Calculated properties

r2SCAN run on ScAl3 (Pm-3m, #221), La incorporated on the Al sublattice (remark: not checked against measurements) finished: solution energy of La relative to bulk La and bulk Al = 3.07 eV
r2SCAN run on AlTiN2 (I41/amd, #141), O interstitial, most stable site, O takes a site of N and pushes that atom out, O next to 2 Al and 3 Ti and 1 N, host N displaced off the lattice sites, O taken from H2O with release of H2 (remark: not checked against measurements) finished: heat of solution without zero-point correction = 3.02 eV, zero-point-corrected energy of solution ΔE_sol = 2.80 eV
r²SCAN on r²SCAN+rVV10 geometries run on OH-containing amorphous SiO2 (OH/Si molar ratio 1/6, cell composition Si36O75H6), one CO2 molecule, most favorable site in one cell, center to nearest glass atom 3.02 Å before insertion, shortest contact after insertion 2.83 Å for O–O (remark: not checked against measurements; the glass is a bond-switching model) finished: binding energy of the dissolved species in the host (free gas as zero, negative if bound) = -0.06 eV
r²SCAN+rVV10 run on a-SiO2, one Ne atom, deepest energy well in a single cell, centered 2.87 Å from the closest atom of the undisturbed matrix, with a closest contact of 2.88 Å between Ne and O (remark: not checked against measurements; a learned potential made the glass) finished: binding energy of the dissolved species in the host (free gas as zero, negative if bound) = -0.15 eV, ZPE correction to the solution energy = 0.01 eV
PBEsol on r²SCAN geometries run on an extra Sb atom in amorphous Al2O3, charge +4, Fermi level at mid-gap, mean over cells' lowest sites (remark: not checked against measurements; a learned potential made the glass; charge or spin leaves the guest in some cells; an electronic state is unsure) finished: solution energy relative to bulk Sb = 5.50 eV, insertion energy relative to an isolated Sb atom = 2.40 eV
PBEsol on rescaled r²SCAN geometries run on AlRh (Pm-3m, #221), H bound to the Rh vacancy, 1 Rh and 4 Al around the H atom, energy to form the vacancy counted, H2 gas as the H source, removed Rh placed in a pure Rh reservoir (remark: not checked against measurements) finished: heat of solution without zero-point correction = 2.25 eV, energy of solution corrected for zero-point vibrations using r2SCAN frequencies = 2.31 eV
RPBE on r²SCAN geometries run on TaC (Fm-3m, #225), Ge incorporated on the C sublattice (remark: not checked against measurements) finished: Ge impurity formation energy, referenced to bulk Ge and diamond = 4.47 eV
RPBE on r²SCAN geometries run on Al3Ti (I4/mmm, #139), Au incorporated on the Al sublattice, energetically preferred site among the inequivalent ones (remark: not checked against measurements) finished: solution energy of Au relative to bulk Au and bulk Al = 0.11 eV
r2SCAN run on Rh (Fm-3m, #225), B interstitial, lowest-energy site, B coordinated by 6 Rh, relative to α-rhombohedral B (remark: this method missed its lab check on heats of solution) finished: heat of solution without zero-point correction = -0.21 eV
PBEsol on r²SCAN geometries run on an extra Ga atom in hydrogenated amorphous silicon nitride (SiN:H) with 20% H, charge +2, Fermi level at mid-gap, mean over cells' lowest sites (remark: not checked against measurements; the glass is a bond-switching model; charge or spin leaves the guest in some cells; the guest binds to a flaw of the glass in some cells) finished: solution energy relative to bulk Ga = 3.03 eV, insertion energy relative to an isolated Ga atom = -0.04 eV
optB86b-vdW on r²SCAN geometries run on CoSi2 (Fm-3m), Al on Si's site, rich limits set by the pure elements or spontaneous vacancies, ignoring other compounds (remark: not checked against measurements) finished: solution energy of Al under Co-rich conditions, relative to bulk Al = -0.57 eV, solution energy of Al under Si-rich conditions, relative to bulk Al = 0.10 eV
PBEsol on r²SCAN geometries run on CuAl2 (I4/mcm), Pd on Al's site, rich limits set by the pure elements or spontaneous vacancies, ignoring other compounds (remark: not checked against measurements) finished: solution energy of Pd under Cu-rich conditions, relative to bulk Pd = -0.82 eV, solution energy of Pd under Al-rich conditions, relative to bulk Pd = -0.56 eV
DD-PBE0 on r²SCAN geometries run on interstitial In in amorphous Al2O3, q = +1 e, Fermi level in mid-gap, arithmetic mean over the global-minimum sites of the cells (remark: not checked against measurements; a learned potential made the glass) finished: insertion energy relative to an isolated In atom = -1.24 eV
r²SCAN+rVV10 on r²SCAN geometries run on an extra Cu atom in amorphous SiO2 of ordinary density, built by bond switching, charge +2, Fermi level at mid-gap, mean over cells' lowest sites (remark: not checked against measurements; the glass is a bond-switching model) finished: solution energy relative to bulk Cu = 4.70 eV, insertion energy relative to an isolated Cu atom = 0.57 eV
PBE0-D3(BJ) on r²SCAN+rVV10 geometries run on hydrogenated amorphous SiCN with 39 atomic percent hydrogen (simulated as Si36N22C28H54), one H2O molecule, deepest energy well in a single cell, centered 2.09 Å from the closest atom of the undisturbed matrix, with a closest contact of 1.90 Å between H and N (remark: not checked against measurements; the glass is a bond-switching model; for the intact gas, which may also react with the glass) finished: binding energy of the dissolved species in the host (free gas as zero, negative if bound) = -0.56 eV
DD-PBE0 on r²SCAN geometries run on interstitial V in amorphous SiO2, q = +1 e, Fermi level in mid-gap, arithmetic mean over the global-minimum sites of the cells (remark: not checked against measurements; a learned potential made the glass) finished: insertion energy relative to an isolated V atom = -3.12 eV
DD-PBE0 on r²SCAN geometries run on interstitial Ir atom in OSG (SiCOH) with two methyl groups per three Si atoms, q = -1 e, Fermi level in mid-gap, arithmetic mean over the global-minimum sites of the cells (remark: not checked against measurements; the glass is a bond-switching model) finished: insertion energy relative to an isolated Ir atom = -0.58 eV
PBEsol on r²SCAN geometries run on interstitial Mo in amorphous Zr2Al2O7, q = +1 e, Fermi level in mid-gap, arithmetic mean over the global-minimum sites of the cells (remark: not checked against measurements; a learned potential made the glass) finished: solution energy relative to bulk Mo = 2.39 eV, insertion energy relative to an isolated Mo atom = -4.73 eV
r2SCAN run on TiSi2 (Fddd), Pt on Si's site, rich limits set by the pure elements or spontaneous vacancies, ignoring other compounds (remark: not checked against measurements) finished: solution energy of Pt under Ti-rich conditions, relative to bulk Pt = -0.12 eV, solution energy of Pt under Si-rich conditions, relative to bulk Pt = 0.68 eV
r²SCAN+rVV10 on rescaled r²SCAN geometries run on AlIr (Pm-3m, #221), O bound to the Al vacancy, O coordinated by 4 Al and 1 Ir, one Ir displaced from its site onto the Al sublattice, vacancy formation energy included, O from H2O with H2 as by-product, removed Al referenced to elemental Al (remark: not checked against measurements; the real crystal is probably full of vacancies, unlike this ideal one) finished: heat of solution without zero-point correction = 4.38 eV, energy of solution corrected for zero-point vibrations using r2SCAN frequencies = 4.15 eV
RPBE on rescaled r²SCAN geometries run on Ru (P63/mmc, #194), Cl at a vacancy trap site, Cl coordinated by 9 Ru, vacancy formation energy included, Cl referenced to gas-phase Cl2 (remark: not checked against measurements) finished: heat of solution without zero-point correction = 3.84 eV, energy of solution corrected for zero-point vibrations using r2SCAN frequencies = 3.86 eV
PBEsol on r²SCAN geometries run on Ti5Si3 (P63/mcm, #193), Al incorporated on the Ti sublattice, lowest-energy inequivalent site, rich limits bounded by the elemental phases or spontaneous vacancy formation, competing compounds not considered (remark: not checked against measurements) finished: solution energy of Al under Ti-rich conditions, relative to bulk Al = 1.19 eV, solution energy of Al under Si-rich conditions, relative to bulk Al = -0.15 eV
PBEsol on r²SCAN geometries run on an extra La atom in organosilicate glass (SiCOH) with CH2 as a quarter of its bridges, charge +2, Fermi level at mid-gap, mean over cells' lowest sites (remark: not checked against measurements; the glass is a bond-switching model) finished: solution energy relative to bulk La = 1.03 eV, insertion energy relative to an isolated La atom = -3.72 eV
r2SCAN run on Ir (Fm-3m, #225), C at a vacancy trap site, C 5-fold coordinated to Ir, vacancy creation included, relative to C in diamond (remark: not checked against measurements) finished: heat of solution without zero-point correction = 3.27 eV